{"compound": "cubic diamond (carbon)", "system": "Co on a lattice site, charge -2, spin 3/2, about Td symmetry, nucleus: Co with 4 C at 1.78 Å, part of the defect and with the most spin", "method": "r2SCAN on HSE06 geometries", "remark": "not checked against measurements", "quadrupole coupling eQVzz/h of ⁵⁹Co [MHz]": 0.00}